Relaxed structures from a DFT study of interstitial C near the interface of SiO2 on the polar faces of 4H-SiC (model 3)

They can include metastable forms and reference structures, such as a clean host or a free molecule. Learned potentials proposed many of the starting structures, and made any amorphous part.

A periodic cell (C92H8O62Si119), relaxed in r2SCAN:
281
Lattice="11.0972 0 0 -0.4268 11.089 0 -0.2774 0.1456 26.3739" pbc="T T T"
C 4.119 4.504 0.595
C 3.27 7.492 0.578
C 0.035 0.06 0.738
C 8.028 0.796 0.661
C 5.025 1.533 0.688
C 1.955 2.192 0.741
C 10.125 3.02 0.717
C 7.13 3.771 0.668
C 1.151 5.229 0.733
C 6.308 6.716 0.748
C 5.505 9.653 0.665
C 9.294 5.975 0.781
C 0.329 8.18 0.779
C 8.506 8.99 0.809
C 2.412 10.418 0.831
Si 3.712 2.76 1.223
Si 9.768 1.271 1.262
Si 6.734 2.035 1.298
Si 0.722 3.506 1.324
Si 8.845 4.25 1.309
Si 5.846 4.989 1.293
Si 2.862 5.747 1.254
Si 8.025 7.211 1.331
Si 5.008 7.948 1.288
Si 4.186 10.892 1.27
Si -0.108 6.464 1.356
Si 2.026 8.664 1.362
Si 10.225 9.453 1.394
Si 7.17 10.192 1.357
Si 1.621 0.552 1.609
C 9.726 1.284 3.189
C 6.724 2.029 3.189
C 3.719 2.769 3.155
C 0.743 3.506 3.219
C 8.851 4.244 3.205
C 5.856 4.987 3.185
C 2.882 5.737 3.169
C -0.1 6.466 3.241
C 8.013 7.223 3.219
C 5.007 7.947 3.187
C 2.037 8.671 3.25
C 7.162 10.17 3.23
C 4.166 10.895 3.188
C 10.174 9.432 3.272
C 1.612 0.551 3.399
Si 6.298 0.306 3.837
Si 8.436 2.516 3.826
Si 5.433 3.263 3.81
Si 2.455 4.008 3.819
Si 7.573 5.482 3.827
Si 4.581 6.222 3.822
Si 6.721 8.438 3.837
Si 3.741 9.175 3.85
Si 3.342 1.056 3.874
Si 0.308 1.8 3.895
Si 10.561 4.743 3.851
Si 1.608 6.949 3.862
Si 9.723 7.702 3.868
Si 0.766 9.893 3.931
Si 8.877 10.661 3.86
C 6.298 0.304 5.731
C 8.434 2.519 5.728
C 5.439 3.264 5.713
C 2.459 4.006 5.728
C 10.568 4.745 5.748
C 7.575 5.481 5.726
C 4.585 6.222 5.723
C 6.72 8.434 5.733
C 3.74 9.18 5.747
C 3.329 1.054 5.763
C 0.318 1.794 5.777
C 1.61 6.955 5.757
C 9.717 7.7 5.76
C 0.763 9.908 5.803
C 8.868 10.656 5.753
Si 6.721 2.032 6.345
Si 5.865 4.989 6.346
Si 1.611 0.56 6.392
Si 9.711 1.294 6.377
Si 3.74 2.782 6.366
Si 0.753 3.52 6.38
Si 8.859 4.249 6.353
Si 2.887 5.725 6.372
Si -0.098 6.47 6.382
Si 8.006 7.205 6.362
Si 5.014 7.941 6.364
Si 2.041 8.675 6.399
Si 10.145 9.422 6.395
Si 7.153 10.158 6.356
Si 4.17 10.902 6.375
C 6.718 2.03 8.232
C 8.864 4.253 8.238
C 5.864 4.988 8.236
C 7.153 10.153 8.241
C 1.607 0.561 8.285
C 9.715 1.292 8.256
C 3.733 2.782 8.254
C 0.755 3.52 8.272
C 2.885 5.727 8.267
C -0.093 6.479 8.275
C 8.012 7.207 8.25
C 5.01 7.936 8.254
C 2.035 8.679 8.289
C 10.15 9.428 8.28
C 4.162 10.898 8.258
Si 10.992 0.065 8.912
Si 8.004 0.793 8.855
Si 5.004 1.542 8.872
Si 2.035 2.289 8.91
Si 10.137 3.018 8.883
Si 7.154 3.761 8.851
Si 4.16 4.498 8.899
Si 1.181 5.245 8.91
Si 9.298 5.977 8.883
Si 6.303 6.711 8.87
Si 3.305 7.444 8.918
Si 0.329 8.201 8.934
Si 8.446 8.934 8.888
Si 5.444 9.662 8.874
Si 2.457 10.406 8.909
C 7.998 0.785 10.727
C 7.156 3.759 10.726
C -0.109 0.074 10.818
C 4.991 1.538 10.76
C 2.033 2.295 10.815
C 10.131 3.013 10.775
C 4.158 4.499 10.807
C 1.176 5.248 10.81
C 9.312 5.98 10.775
C 6.312 6.711 10.753
C 3.294 7.438 10.828
C 8.463 8.938 10.779
C 5.442 9.653 10.758
C 2.452 10.408 10.804
C 0.334 8.214 10.855
Si 6.717 2.023 11.305
Si 1.606 0.564 11.428
Si 9.674 1.293 11.405
Si 0.733 3.527 11.413
Si 8.857 4.256 11.374
Si 5.889 4.985 11.371
Si 8.03 7.21 11.372
Si 5.018 7.923 11.386
Si 7.157 10.15 11.36
Si 4.168 10.889 11.388
Si 3.743 2.78 11.452
Si 2.869 5.71 11.481
Si -0.089 6.484 11.46
Si 2.046 8.699 11.492
Si 10.152 9.45 11.489
C 6.714 2.006 13.131
C 8.854 4.274 13.248
C 5.898 4.981 13.235
C 8.047 7.221 13.23
C 7.147 10.131 13.226
C 1.607 0.592 13.311
C 9.636 1.292 13.316
C 0.698 3.531 13.291
C 5.024 7.887 13.256
C 4.185 10.879 13.269
C 3.755 2.779 13.413
C 2.86 5.684 13.437
C -0.07 6.497 13.376
C 2.078 8.721 13.435
C 10.167 9.479 13.452
Si 6.319 0.313 13.778
Si 0.25 1.8 13.832
Si 6.741 8.39 13.8
Si 3.353 1.018 13.907
Si 8.353 2.576 13.865
Si 5.531 3.263 13.886
Si 10.516 4.776 13.92
Si 7.591 5.519 13.88
Si 4.623 6.153 13.892
Si 2.372 3.923 14.041
Si 1.639 6.997 14.048
Si 9.711 7.716 13.971
Si 3.853 9.158 13.974
Si 8.785 10.659 13.976
Si 0.81 10 14.062
H 7.622 5.639 15.344
O 6.412 0.361 15.4
O 0.085 1.867 15.443
H 9.628 7.659 15.45
O 6.709 8.256 15.423
O 3.42 0.85 15.53
C 7.623 2.966 15.53
C 6.411 3.207 15.521
O 10.303 4.866 15.548
O 4.781 5.964 15.5
O 4.223 9.11 15.607
O 8.479 10.663 15.608
O 2.049 3.629 15.673
O 1.737 7.161 15.691
O 1.018 10.246 15.708
Si 1.004 2.642 16.521
Si 5.566 8.712 16.485
Si 7.127 11.023 16.461
Si 2.405 0.167 16.592
Si 10.528 4.878 17.142
Si 4.705 6.036 17.1
O 1.7 1.44 17.331
Si 1.859 6.749 17.257
O 6.351 9.866 17.311
O 7.936 1.093 17.496
O -0.005 3.408 17.526
O 3.177 5.881 17.543
O 5.242 7.511 17.513
O 0.612 5.843 17.591
O 5.511 4.848 17.807
O 2.737 10.537 17.809
O 9.326 5.497 18.038
O 1.82 7.883 18.408
Si 7.608 1.623 18.961
O 7.048 3.136 18.99
Si 5.751 4.074 19.2
O 10.509 7.662 19.43
Si 2.594 10.532 19.425
Si 9.633 6.279 19.454
O 4.488 3.159 19.639
O 6.529 0.654 19.704
Si 0.911 8.234 19.716
O 9 1.585 19.79
O 1.163 9.844 19.838
O 3.839 9.609 19.922
O 8.188 6.692 20.024
O 3.079 0.937 20.064
O 6.024 5.185 20.343
O 10.428 5.182 20.366
O 5.87 7.846 20.509
Si 3.862 2.172 20.771
Si 6.78 6.541 20.789
Si 4.781 8.92 21.043
O 1.361 7.631 21.164
Si 6.284 0.582 21.316
Si 9.053 1.687 21.393
O 5.032 1.526 21.692
O 2.933 3.045 21.76
O 9.401 3.192 21.825
Si 10.356 4.489 21.823
O 5.588 10.138 21.767
O 10.139 0.67 22.01
O 7.61 1.218 21.996
O 2.781 5.694 22.09
O 3.815 8.119 22.052
Si 2.464 7.273 22.294
O 0.692 4.119 22.444
O 7.11 6.384 22.373
Si 2.294 4.246 22.623
O 9.653 5.56 22.789
O 8.735 9.645 23.25
Si 8.261 6.001 23.43
Si 9.503 11.062 23.443
O 2.01 7.598 23.856
O -0.125 11.014 24.112
O 2.704 4.19 24.207
O 8.67 7.286 24.304
Si 8.057 8.746 24.414
O 9.036 0.838 24.467
O 7.772 4.919 24.5
O 6.45 8.621 24.517
O 5.279 4.138 24.6
O 7.143 2.437 24.656
O 4.077 6.412 24.749
O 3.958 9.118 24.677
O 5.962 11.109 24.656
Si 3.165 7.737 25.041
Si 3.916 4.829 25.1
Si 7.593 0.998 25.182
Si 6.758 3.884 25.189
Si 5.384 9.68 25.182
Si 0.822 0.396 25.556
O 1.361 1.972 25.694
O 8.54 9.445 25.784
O 1.746 10.553 25.78
H 4.755 1.662 25.963
H 9.882 3.19 25.992
H 0.82 5.369 26.008
H 6.05 6.86 26.027
H 9.052 6.136 26.067
H 0.051 8.337 26.055

A periodic cell (C92H8O62Si119, charge +1, net moment 1 μB), relaxed in r2SCAN:
281
Lattice="11.0972 0 0 -0.4268 11.089 0 -0.2774 0.1456 26.3739" pbc="T T T"
C 4.12 4.507 0.591
C 3.271 7.497 0.573
C 0.032 0.058 0.734
C 8.026 0.796 0.657
C 5.025 1.536 0.681
C 1.96 2.179 0.723
C 10.127 3.018 0.712
C 7.13 3.771 0.663
C 1.154 5.225 0.727
C 6.308 6.717 0.743
C 5.505 9.655 0.661
C 9.294 5.973 0.775
C 0.329 8.18 0.771
C 8.504 8.988 0.799
C 2.415 10.428 0.816
Si 3.718 2.768 1.221
Si 9.758 1.271 1.262
Si 6.734 2.038 1.294
Si 0.714 3.51 1.327
Si 8.84 4.252 1.306
Si 5.846 4.991 1.29
Si 2.864 5.75 1.253
Si 8.022 7.211 1.326
Si 5.008 7.951 1.285
Si 4.192 10.896 1.27
Si -0.112 6.462 1.353
Si 2.021 8.661 1.36
Si 10.217 9.45 1.392
Si 7.167 10.193 1.353
Si 1.604 0.548 1.614
C 3.718 2.769 3.149
C 9.726 1.283 3.186
C 6.723 2.029 3.185
C 0.746 3.503 3.214
C 8.852 4.243 3.201
C 5.856 4.987 3.181
C 2.882 5.738 3.166
C -0.099 6.465 3.236
C 8.014 7.222 3.214
C 5.007 7.948 3.184
C 2.038 8.675 3.243
C 7.163 10.169 3.226
C 4.166 10.897 3.185
C 10.174 9.431 3.268
C 1.611 0.551 3.398
Si 6.298 0.307 3.836
Si 8.433 2.517 3.827
Si 5.434 3.265 3.809
Si 2.457 4.01 3.82
Si 7.571 5.482 3.827
Si 4.581 6.223 3.822
Si 6.72 8.439 3.837
Si 3.742 9.177 3.848
Si 3.343 1.057 3.874
Si 0.304 1.801 3.898
Si 10.558 4.744 3.851
Si 1.608 6.95 3.861
Si 9.72 7.702 3.867
Si 0.763 9.892 3.934
Si 8.874 10.66 3.861
C 6.299 0.303 5.728
C 8.434 2.518 5.725
C 5.44 3.263 5.709
C 2.459 4.006 5.725
C 10.569 4.745 5.744
C 7.576 5.481 5.723
C 4.586 6.221 5.72
C 6.721 8.433 5.731
C 3.74 9.179 5.744
C 3.329 1.054 5.76
C 0.319 1.794 5.775
C 1.611 6.956 5.753
C 9.718 7.7 5.757
C 0.763 9.907 5.802
C 8.869 10.655 5.752
Si 6.721 2.03 6.346
Si 5.866 4.988 6.347
Si 1.613 0.559 6.395
Si 9.712 1.292 6.379
Si 3.741 2.781 6.368
Si 0.755 3.52 6.383
Si 8.86 4.248 6.354
Si 2.889 5.725 6.373
Si -0.096 6.47 6.383
Si 8.007 7.204 6.364
Si 5.015 7.94 6.365
Si 2.043 8.675 6.401
Si 10.147 9.421 6.398
Si 7.154 10.157 6.358
Si 4.171 10.9 6.375
C 6.718 2.03 8.229
C 8.865 4.253 8.236
C 5.863 4.988 8.234
C 8.013 7.207 8.249
C 7.153 10.152 8.239
C 1.607 0.561 8.284
C 9.715 1.291 8.255
C 3.733 2.782 8.252
C 0.755 3.52 8.271
C 2.885 5.727 8.264
C -0.092 6.478 8.273
C 5.01 7.936 8.252
C 2.036 8.68 8.287
C 10.151 9.427 8.279
C 4.162 10.898 8.256
Si 10.993 0.064 8.916
Si 8.005 0.792 8.857
Si 5.004 1.54 8.874
Si 2.037 2.288 8.914
Si 10.139 3.016 8.887
Si 7.154 3.76 8.853
Si 4.161 4.497 8.902
Si 1.182 5.244 8.914
Si 9.3 5.976 8.887
Si 6.304 6.71 8.873
Si 3.306 7.442 8.921
Si 0.331 8.2 8.938
Si 8.448 8.933 8.892
Si 5.445 9.66 8.877
Si 2.458 10.405 8.912
C 7.999 0.784 10.727
C 7.156 3.758 10.725
C -0.109 0.073 10.818
C 4.991 1.538 10.758
C 2.033 2.295 10.814
C 10.131 3.013 10.774
C 4.158 4.499 10.806
C 1.176 5.248 10.809
C 9.313 5.98 10.775
C 6.313 6.711 10.752
C 3.294 7.437 10.827
C 8.463 8.938 10.78
C 5.442 9.652 10.757
C 2.452 10.408 10.804
C 0.334 8.214 10.854
Si 6.715 2.024 11.308
Si 1.605 0.565 11.433
Si 9.672 1.293 11.41
Si 0.731 3.527 11.417
Si 8.855 4.257 11.379
Si 5.887 4.986 11.375
Si 8.029 7.21 11.377
Si 5.017 7.923 11.391
Si 7.155 10.15 11.365
Si 4.167 10.89 11.392
Si 3.742 2.781 11.458
Si 2.868 5.711 11.486
Si -0.089 6.484 11.466
Si 2.046 8.7 11.497
Si 10.151 9.451 11.495
C 6.714 2.005 13.131
C 8.854 4.273 13.249
C 5.898 4.98 13.236
C 8.047 7.219 13.232
C 7.148 10.13 13.226
C 1.608 0.592 13.312
C 9.636 1.291 13.318
C 0.698 3.53 13.291
C 5.025 7.885 13.257
C 4.186 10.879 13.269
C 3.756 2.779 13.412
C 2.86 5.683 13.437
C -0.069 6.496 13.377
C 2.079 8.721 13.434
C 10.168 9.479 13.453
Si 6.319 0.313 13.782
Si 0.249 1.8 13.838
Si 6.74 8.389 13.806
Si 3.353 1.018 13.911
Si 8.352 2.576 13.869
Si 5.531 3.263 13.892
Si 10.515 4.776 13.925
Si 7.591 5.518 13.886
Si 4.623 6.152 13.898
Si 2.371 3.923 14.045
Si 9.711 7.716 13.976
Si 3.853 9.158 13.978
Si 8.785 10.658 13.981
Si 1.641 6.998 14.053
Si 0.81 10.001 14.068
H 7.622 5.637 15.348
O 6.414 0.361 15.402
O 0.083 1.87 15.446
O 6.707 8.254 15.426
O 3.422 0.848 15.531
C 7.614 2.964 15.528
C 6.403 3.209 15.527
O 10.296 4.861 15.549
O 4.782 5.962 15.502
H 9.629 7.66 15.455
O 4.223 9.111 15.607
O 8.478 10.661 15.61
O 2.049 3.628 15.673
O 1.743 7.166 15.691
O 1.02 10.247 15.709
Si 1.004 2.643 16.526
Si 5.565 8.711 16.491
Si 7.128 11.022 16.467
Si 2.408 0.167 16.598
Si 10.524 4.88 17.145
Si 4.702 6.033 17.105
O 1.701 1.441 17.332
Si 1.859 6.751 17.258
O 6.351 9.865 17.314
O 7.936 1.096 17.494
O -0.002 3.412 17.529
O 3.172 5.875 17.54
O 5.236 7.51 17.515
O 0.604 5.853 17.581
O 5.51 4.848 17.811
O 2.739 10.537 17.812
O 9.322 5.495 18.041
O 1.823 7.884 18.409
Si 7.608 1.623 18.961
O 7.046 3.135 18.991
Si 5.75 4.074 19.204
O 10.508 7.663 19.427
Si 2.593 10.533 19.429
Si 9.631 6.282 19.455
O 4.486 3.161 19.645
O 6.534 0.65 19.706
Si 0.908 8.236 19.714
O 9.002 1.588 19.787
O 1.162 9.845 19.839
O 3.838 9.609 19.926
O 8.187 6.697 20.026
O 3.08 0.936 20.07
O 6.027 5.184 20.348
O 10.425 5.186 20.37
O 5.867 7.845 20.509
Si 3.866 2.17 20.774
Si 6.779 6.542 20.787
Si 4.78 8.92 21.044
O 1.359 7.63 21.162
Si 6.287 0.578 21.316
Si 9.053 1.69 21.389
O 5.039 1.526 21.694
O 2.939 3.039 21.771
O 9.396 3.193 21.828
Si 10.355 4.489 21.822
O 5.588 10.136 21.773
O 10.147 0.677 22.008
O 7.618 1.208 22
O 2.781 5.693 22.093
O 3.815 8.119 22.058
Si 2.463 7.272 22.287
O 0.691 4.114 22.444
O 7.112 6.393 22.374
Si 2.291 4.243 22.619
O 9.657 5.555 22.799
O 8.731 9.646 23.245
Si 8.263 6.004 23.426
Si 9.501 11.061 23.431
O 2.01 7.594 23.856
O -0.125 11.003 24.11
O 2.696 4.194 24.211
O 8.674 7.287 24.307
Si 8.057 8.745 24.407
O 9.047 0.833 24.474
O 7.764 4.934 24.506
O 6.451 8.622 24.522
O 5.274 4.125 24.602
O 7.158 2.442 24.653
O 3.954 9.124 24.68
O 5.963 11.114 24.655
O 4.088 6.412 24.752
Si 3.17 7.735 25.027
Si 3.914 4.828 25.089
Si 7.599 1 25.172
Si 6.758 3.886 25.18
Si 5.384 9.684 25.173
Si 0.805 0.392 25.549
O 1.377 1.966 25.701
O 8.543 9.444 25.78
O 1.76 10.586 25.785
H 4.757 1.664 25.956
H 9.881 3.189 25.987
H 0.824 5.363 26.002
H 6.05 6.861 26.022
H 0.046 8.334 26.047
H 9.049 6.136 26.06

A periodic cell (C92H8O62Si119, charge -2), relaxed in r2SCAN:
281
Lattice="11.0972 0 0 -0.4268 11.089 0 -0.2774 0.1456 26.3739" pbc="T T T"
C 4.124 4.499 0.591
C 3.275 7.487 0.57
C 0.039 0.056 0.732
C 8.032 0.793 0.657
C 5.029 1.529 0.683
C 1.959 2.188 0.736
C 10.13 3.017 0.713
C 7.135 3.767 0.666
C 1.155 5.224 0.728
C 6.314 6.712 0.742
C 5.511 9.648 0.66
C 9.299 5.97 0.78
C 0.334 8.176 0.774
C 8.511 8.989 0.806
C 2.417 10.413 0.825
Si 3.716 2.756 1.225
Si 9.772 1.268 1.264
Si 6.737 2.031 1.3
Si 0.727 3.502 1.325
Si 8.849 4.246 1.313
Si 5.85 4.986 1.295
Si 2.866 5.742 1.255
Si 8.03 7.208 1.331
Si 5.014 7.944 1.288
Si 4.19 10.887 1.271
Si -0.103 6.459 1.358
Si 2.031 8.66 1.361
Si 10.231 9.449 1.396
Si 7.174 10.188 1.36
Si 1.627 0.548 1.607
C 3.723 2.764 3.148
C 9.73 1.28 3.182
C 6.727 2.026 3.183
C 0.748 3.502 3.213
C 8.855 4.239 3.201
C 5.859 4.984 3.179
C 2.886 5.733 3.163
C -0.096 6.462 3.236
C 8.017 7.219 3.212
C 5.01 7.943 3.181
C 2.042 8.667 3.243
C 7.165 10.167 3.225
C 4.17 10.891 3.181
C 10.179 9.428 3.267
C 1.616 0.547 3.392
Si 6.301 0.303 3.84
Si 8.439 2.513 3.83
Si 5.437 3.26 3.814
Si 2.459 4.003 3.822
Si 7.577 5.478 3.831
Si 4.584 6.217 3.826
Si 6.724 8.434 3.84
Si 3.346 1.052 3.877
Si 0.312 1.796 3.897
Si 10.565 4.738 3.855
Si 1.612 6.945 3.865
Si 9.726 7.697 3.871
Si 3.745 9.171 3.852
Si 0.771 9.888 3.932
Si 8.881 10.656 3.863
C 6.3 0.301 5.724
C 8.436 2.515 5.72
C 5.442 3.26 5.706
C 2.462 4.002 5.721
C 10.57 4.74 5.741
C 7.577 5.477 5.72
C 4.588 6.217 5.717
C 6.723 8.429 5.726
C 3.743 9.175 5.741
C 8.871 10.651 5.745
C 3.332 1.05 5.755
C 0.322 1.79 5.769
C 1.613 6.95 5.752
C 9.72 7.695 5.753
C 0.766 9.902 5.795
Si 1.614 0.555 6.396
Si 9.714 1.289 6.381
Si 6.724 2.029 6.352
Si 3.744 2.778 6.373
Si 0.755 3.516 6.385
Si 8.861 4.245 6.362
Si 5.867 4.985 6.355
Si 2.89 5.72 6.379
Si -0.096 6.465 6.389
Si 8.008 7.2 6.371
Si 5.017 7.936 6.371
Si 2.044 8.67 6.405
Si 10.148 9.417 6.399
Si 7.155 10.154 6.36
Si 4.173 10.898 6.38
C 9.717 1.287 8.245
C 6.721 2.029 8.225
C 3.737 2.777 8.248
C 8.866 4.25 8.233
C 5.866 4.984 8.231
C 8.013 7.203 8.244
C 5.012 7.931 8.249
C 7.153 10.149 8.229
C 1.609 0.556 8.274
C 0.757 3.517 8.262
C 2.887 5.722 8.261
C -0.091 6.473 8.269
C 2.037 8.674 8.284
C 10.153 9.422 8.269
C 4.164 10.894 8.251
Si 10.992 0.059 8.916
Si 8.007 0.79 8.861
Si 5.01 1.539 8.882
Si 2.036 2.285 8.913
Si 10.139 3.013 8.892
Si 7.156 3.761 8.868
Si 4.164 4.494 8.914
Si 1.182 5.24 8.918
Si 9.298 5.974 8.898
Si 6.306 6.704 8.886
Si 3.308 7.438 8.926
Si 0.329 8.196 8.94
Si 8.448 8.932 8.895
Si 5.447 9.657 8.878
Si 2.459 10.402 8.913
C 7.999 0.783 10.714
C 7.158 3.762 10.726
C -0.108 0.067 10.802
C 5.001 1.536 10.754
C 2.034 2.288 10.801
C 10.133 3.009 10.761
C 4.161 4.496 10.802
C 1.176 5.243 10.807
C 9.311 5.978 10.77
C 6.311 6.704 10.753
C 3.296 7.433 10.825
C 0.334 8.208 10.849
C 8.462 8.937 10.763
C 5.444 9.649 10.75
C 2.455 10.403 10.798
Si 6.731 2.036 11.332
Si 1.6 0.559 11.423
Si 9.668 1.295 11.415
Si 0.727 3.517 11.412
Si 8.847 4.254 11.416
Si 5.903 4.979 11.428
Si 8.025 7.196 11.403
Si 5.026 7.916 11.393
Si 7.164 10.151 11.36
Si 4.175 10.891 11.385
Si 3.746 2.777 11.458
Si 2.874 5.699 11.488
Si -0.099 6.476 11.467
Si 2.046 8.691 11.493
Si 10.145 9.446 11.488
C 6.712 2.015 13.131
C 8.851 4.265 13.243
C 8.04 7.232 13.227
C 7.142 10.139 13.217
C 1.599 0.581 13.302
C 9.63 1.285 13.298
C 0.695 3.522 13.282
C 5.887 4.962 13.255
C 5.025 7.886 13.254
C 4.185 10.879 13.258
C 3.733 2.764 13.38
C 2.859 5.677 13.436
C -0.08 6.489 13.376
C 2.074 8.711 13.431
C 10.164 9.47 13.441
Si 6.324 0.336 13.768
Si 0.229 1.793 13.817
Si 6.75 8.388 13.793
Si 3.347 1.019 13.884
Si 8.307 2.597 13.935
Si 5.517 3.236 13.926
Si 10.488 4.758 13.906
Si 4.643 6.135 13.897
Si 2.374 3.907 14.023
Si 1.631 6.98 14.04
Si 9.682 7.705 13.966
Si 3.854 9.158 13.959
Si 0.798 9.99 14.044
Si 8.785 10.667 13.954
Si 7.6 5.51 14.121
O 6.404 0.352 15.394
O 0.087 1.855 15.437
H 9.627 7.661 15.448
O 6.692 8.318 15.422
O 3.409 0.839 15.51
O 4.728 6.069 15.519
C 7.478 3.096 15.638
C 6.149 3.26 15.636
O 10.385 4.829 15.552
O 4.196 9.143 15.598
O 8.484 10.661 15.596
O 2.054 3.615 15.666
O 1.725 7.136 15.693
O 1.009 10.229 15.7
Si 7.131 11.032 16.436
Si 1.014 2.63 16.503
H 8.113 3.337 16.491
Si 5.545 8.758 16.472
Si 2.401 0.155 16.565
Si 10.56 4.859 17.138
Si 4.721 6.087 17.111
Si 1.873 6.727 17.25
O 1.699 1.42 17.323
O 6.338 9.902 17.318
O 7.978 1.075 17.496
O 0.025 3.39 17.543
O 5.198 7.587 17.527
O 0.626 5.832 17.633
O 3.192 5.878 17.571
O 2.733 10.526 17.795
O 5.566 5.025 17.952
O 9.351 5.463 18.048
O 1.821 7.881 18.398
Si 7.614 1.626 18.934
O 7.062 3.139 18.989
Si 5.778 4.092 19.222
Si 9.645 6.261 19.444
O 10.511 7.654 19.443
Si 2.599 10.524 19.401
O 4.509 3.165 19.644
O 6.538 0.659 19.693
Si 0.918 8.225 19.701
O 8.999 1.593 19.791
O 1.173 9.835 19.843
O 3.844 9.6 19.913
O 8.197 6.668 20.023
O 3.092 0.928 20.053
O 10.434 5.183 20.391
O 6.086 5.104 20.467
O 5.865 7.798 20.505
Si 3.88 2.164 20.752
Si 6.799 6.51 20.803
Si 4.791 8.898 21.017
O 1.37 7.622 21.157
Si 6.292 0.567 21.295
Si 9.048 1.686 21.387
O 5.035 1.501 21.686
O 5.611 10.114 21.737
O 2.95 3.03 21.756
O 9.402 3.184 21.844
Si 10.364 4.479 21.835
O 10.14 0.669 22.005
O 7.613 1.201 21.996
O 3.824 8.113 22.045
O 2.786 5.685 22.088
Si 2.473 7.267 22.282
O 0.705 4.096 22.445
O 7.156 6.438 22.393
Si 2.307 4.231 22.614
O 9.68 5.539 22.829
O 8.746 9.639 23.248
Si 8.287 6.009 23.447
Si 9.507 11.061 23.437
O 2.022 7.592 23.848
O -0.121 11.014 24.107
O 2.715 4.18 24.201
O 8.704 7.289 24.328
Si 8.071 8.744 24.417
O 9.04 0.834 24.462
O 7.767 4.93 24.505
O 6.464 8.615 24.516
O 5.285 4.128 24.599
O 7.156 2.437 24.652
O 4.085 6.403 24.743
O 3.972 9.108 24.67
O 5.969 11.104 24.651
Si 3.175 7.73 25.036
Si 3.922 4.82 25.099
Si 7.599 0.996 25.181
Si 6.764 3.882 25.191
Si 5.395 9.674 25.181
Si 0.825 0.393 25.555
O 1.364 1.968 25.687
O 8.542 9.457 25.781
O 1.751 10.55 25.771
H 4.759 1.658 25.958
H 9.885 3.187 25.988
H 0.824 5.365 26.003
H 6.055 6.854 26.022
H 9.06 6.128 26.067
H 0.054 8.332 26.051
